Computed values

Task: estimate the a mean-field microkinetic model on r²SCAN+rVV10//rev-vdW-DF2 (worse than guessing on published processes) result for thermal ALD of NiSi on Ni/Si-terminated NiSi(111) from Ni(dmap)2, then SiH3Cl (doses: 10 Pa for 2 s then 100 Pa for 10 s, with 5 s purges, dmap: 1-dimethylamino-2-propoxide) (remark: this model missed its lab check; the precursor already loosens a ligand as it lands; the model has no sink for the precursor's carbon, so any that stays limits growth; saturation is unsure, as dense layers rebuild the surface; no growth of NiSi, with solid C favoured; that may be false, as this functional puts deposition too far uphill; not yet steady).
Answer: net Ni deposition per ALD cycle at 200 °C 0.0090 atoms/nm², net Si deposition per ALD cycle at 200 °C 0.0063 atoms/nm², net Ni deposition per ALD cycle at 300 °C 0.0067 atoms/nm² and net Si deposition per ALD cycle at 300 °C 0.037 atoms/nm²